Computed values

crystal	symmetry	system	functional	remark	result
Cu$_{2}$ScLuO$_{2}$S$_{2}$	P4mm, No. 99	-	PBEsol	-	theoretical band gap 1.4 eV
Pt$_{2}$NiAl	P4/mmm, No. 123	-	HSE06	-	density of states within about 0.4 eV of the Fermi level 0.278 states/eV per atom; spin polarisation near the Fermi level -42.07 %; largest spin moment on one atom 1.077 μB
MoN	Pnma	-	HSE06	-	density of states within about 0.4 eV of the Fermi level 0.279 states/eV per atom
MoW	P2$_{1}$/m, No. 11	-	r2SCAN	-	volume 16 Å³ per atom
CuAuNa$_{2}$Te$_{2}$	P$\bar{6}$m2, No. 187	-	MACE-MPA-0 (machine-learned potential)	without LO-TO splitting	highest zone-center phonon 172 cm⁻¹
GaIn$_{3}$ScN$_{5}$	R3m, No. 160	(0001)-plane biaxial strain: -1.5%	HISS	-	theoretical band gap 2.2 eV
Mg$_{4}$CdS$_{4}$Se	I$\bar{4}$m2, No. 119	-	r2SCAN	-	electron effective mass 0.27 electron masses
AgAl5	P1	-	HSE06	-	theoretical band gap 0.0 eV
ZnHgMgS$_{3}$	Cm, No. 8	-	r2SCAN+D3(BJ)	-	formation energy -1.0 eV per atom
cubic perovskite cesium calcium tribromide	-	-	AM05	-	theoretical band gap 4.5 eV
Ga$_{2}$InP$_{3}$	I$\bar{4}$m2, No. 119	(001)-plane biaxial strain: +1.2%	PBEsol+D3	-	theoretical band gap 1.2 eV
BaSr2Tl3Sn3H3	R3	-	PBEsol	-	elastic constant C44 24.42 GPa; Poisson's ratio (Hill average) 0.235; longitudinal speed of sound in a polycrystal 3.071 km/s; transverse speed of sound in a polycrystal 1.809 km/s; elastic Debye temperature 204.0 K